Simulation summary

## Ag1 Hf1 Pt6 [#123]
DFT (r2SCAN) results
E_hull (compound itself excluded from the hull): 16 meV per atom

## Mg2 O6 Pb1 Zr1 [#148]
DFT (r2SCAN) results
remark: with spin-orbit coupling
E_hull (compound itself excluded from the hull): 52 meV per atom

## Zn47Cr15Zr2N64 [Cm]
DFT (r2SCAN) results
E_hull (compound itself excluded from the hull): 17 meV per atom

## ordered W0.5Mo0.5O3 [#11]
r2SCAN+rVV10 results
E_hull (compound itself excluded from the hull): 49 meV per atom

## Al1 Pt1 Si1 [#216]
DFT (r2SCAN) results
E_hull (compound itself excluded from the hull): -34 meV per atom
cohesive energy (E_coh): 5.45 eV/atom

## Ta4HgTe2 [I4/mmm]
DFT (r2SCAN) results
remark: with spin-orbit coupling
E_hull (compound itself excluded from the hull): 62 meV per atom

## perovskite barium hafnium sulfide
r2SCAN+rVV10 results
E_hull (compound itself excluded from the hull): -28 meV per atom

## Cd2 I8 Zn3 [#11]
r2SCAN+rVV10 results
E_hull (compound itself excluded from the hull): 37 meV per atom

## KNaZn2H2Te2 [P21/m]
r2SCAN+rVV10 results
E_hull (compound itself excluded from the hull): 45 meV per atom

## Hf1 O12 Pb2 Sc4 [#1]
DFT (r2SCAN) results
E_hull (compound itself excluded from the hull): 25 meV per atom

## Sc8Ag4Ga3Sn [P4/mmm]
DFT (r2SCAN) results
E_hull (compound itself excluded from the hull): 53 meV per atom
cohesive energy (E_coh): 3.95 eV/atom
electronic DOS g(E_F): 0.69 per eV per atom

## Al6 Mg9 Na8 P16 Si1 [#1]
HSEsol results
E_hull (compound itself excluded from the hull): -20 meV per atom

## Ba22 Bi1 S56 Th8 Tl1 [#8]
r2SCAN+rVV10 results
remark: with spin-orbit coupling
E_hull (compound itself excluded from the hull): 21 meV per atom

## CdF2·H2O [#4]
r2SCAN+rVV10 results
E_hull (compound itself excluded from the hull): 34 meV per atom

## B2 Na2 O10 Te1 Y2 [#14]
DFT (r2SCAN) results
E_hull (compound itself excluded from the hull): -18 meV per atom

## Au4 Cu4 Ni11 Pt20 Zn3 [#65]
DFT (r2SCAN) results
E_hull (compound itself excluded from the hull): 18 meV per atom
electronic DOS g(E_F): 0.68 per eV per atom